Simulation summary

FeCo2Ni2 (I4mm, #107)
functional: r2SCAN meta-GGA
min. optical phonon freq. at Γ (imag. as negative): 114.7 cm^-1

Co2Pt7 (Fmmm, #69)
functional: MACE-MPA-0 (machine-learned potential)
min. optical phonon freq. at Γ (imag. as negative): 74.74 cm^-1